DFT-r2SCAN gives monoclinic HfTa4W (C2/m, #12) an average Bader volume of Hf of 15.6 Å³, an average Bader volume of Ta of 18.4 Å³ and an average Bader volume of W of 20.3 Å³.

DFT-r2SCAN gives Hf2ZrFe2Pd2As4 (Pm) an average Bader volume of Hf of 13.9 Å³, an average Bader volume of Zr of 13.8 Å³, an average Bader volume of Fe of 12.7 Å³, an average Bader volume of Pd of 18.5 Å³ and an average Bader volume of As of 21.7 Å³.

DFT-r2SCAN gives Hf2Rh5P (Pbam) an average Bader volume of Hf of 11.6 Å³, an average Bader volume of Rh of 16.2 Å³ and an average Bader volume of P of 13.9 Å³.

DFT-r2SCAN predicts that rhombohedral Sc3MgIr4 (R-3m, #166) has an average Bader volume of Sc of 9.3 Å³, an average Bader volume of Mg of 5.0 Å³ and an average Bader volume of Ir of 24.0 Å³.